Simulation summary

According to HSE06, an In substitutional next to a Sn substitutional (In_Si–Sn_Si) in Si-I (charge 0, spin 1/2, about C3v symmetry, nucleus: In with 3 Si at 2.51 Å and 1 Sn at 2.80 Å, part of the defect, 2.8 Å from the atom with the most spin) has a net spin on the atom (in its Voronoi cell) of 0.151 electrons, a net s spin on the atom (in its PAW sphere) of 0.003 electrons, a net p spin on the atom (in its PAW sphere) of 0.154 electrons and a net d spin on the atom (in its PAW sphere) of 0.018 electrons.